Simulation summary

crystal  space group  method  incompressibility [GPa]
ordered CdSe0.2S0.8  No. 87  r2SCAN meta-GGA  79